Cd5S4Se [Cm], As_S (site 1 of 4), 1/12 substitution by r2SCAN+rVV10 (remark: doubtful: the moment doesn't fit the electron count, so bands are partly filled on this k-mesh) → net spin magnetization integrated over the cell 0.556 μ_B, maximum site-projected spin moment 0.121 μ_B
TaAlBa2O6 [Fm-3m], Hf_Al, 1/4 substitution by LDA (remark: doubtful) → net spin magnetization integrated over the cell 0.048 μ_B, maximum site-projected spin moment 0.009 μ_B
In4Ga3As7 [P1], neutral Ga-on-As antisite (next to 1 Ga and 3 In), 28-atom cell by AM05 → net spin magnetization integrated over the cell 0.002 μ_B, maximum site-projected spin moment 0.000 μ_B
ZrGe2SiO8 [C2/m], Bi_Zr, 1/4 substitution by r²SCAN → net spin magnetization integrated over the cell 1 μ_B, maximum site-projected spin moment 0.144 μ_B
FeAs2 [Pnnm], Mn_Fe, 1/8 substitution by LDA → net spin magnetization integrated over the cell 1 μ_B, maximum site-projected spin moment 0.989 μ_B
In3GaN4 [P-43m], neutral V_Ga, 32-atom supercell by PBE → net spin magnetization integrated over the cell 3 μ_B, maximum site-projected spin moment 0.471 μ_B
In6As5Sb [P3m1], Cd_In (site 2 of 6), x_Cd = 16.7% by r2SCANh (remark: doubtful) → net spin magnetization integrated over the cell 0.250 μ_B, maximum site-projected spin moment 0.122 μ_B
GaInCu2O4 [P-6m2], neutral O_i, 48-atom supercell by PBE → net spin magnetization integrated over the cell 2 μ_B, maximum site-projected spin moment 0.439 μ_B
demicheleite-(Cl) (BiSCl), P_S, x_P = 12.5% by r2SCAN+D3(BJ) → net spin magnetization integrated over the cell 0.999 μ_B, maximum site-projected spin moment 0.328 μ_B
Ga3Te2Se [C2/m], Fe substituting for Ga (next to 1 Ga, 2 Se and 1 Te), 1 in 18 by PBE (remark: doubtful: the moment doesn't fit the electron count, so bands are partly filled on this k-mesh) → net spin magnetization integrated over the cell 3.624 μ_B, maximum site-projected spin moment 3.135 μ_B
alpha-GaN, neutral N_i, 36-atom supercell by WC → net spin magnetization integrated over the cell 1 μ_B, maximum site-projected spin moment 0.547 μ_B
VInC2 [R3m], P_C (next to 1 In and 3 V), x_P = 25% by BLYP (remark: doubtful: the moment doesn't fit the electron count, so bands are partly filled on this k-mesh) → net spin magnetization integrated over the cell 0.806 μ_B, maximum site-projected spin moment 0.502 μ_B
BiSc2O4Cl [P4/mmm], neutral V_Cl, 32-atom supercell by PBEsol (remark: doubtful) → net spin magnetization integrated over the cell 1 μ_B
GaIn3Se3S [P3m1], Hg_Ga, 1/4 substitution by r2SCAN+D3(BJ) (remark: doubtful: the moment doesn't fit the electron count, so bands are partly filled on this k-mesh) → net spin magnetization integrated over the cell 0.556 μ_B, maximum site-projected spin moment 0.036 μ_B
FeBiO2S [P4mm], neutral Fe_Bi, 30-atom supercell by r²SCAN → net spin magnetization integrated over the cell 5 μ_B, maximum site-projected spin moment 3.771 μ_B
MgHgS2 [R3m], neutral Mg vacancy, 28-atom cell by PBEsol (remark: doubtful: the moment doesn't fit the electron count, so bands are partly filled on this k-mesh) → net spin magnetization integrated over the cell 0.585 μ_B, maximum site-projected spin moment 0.071 μ_B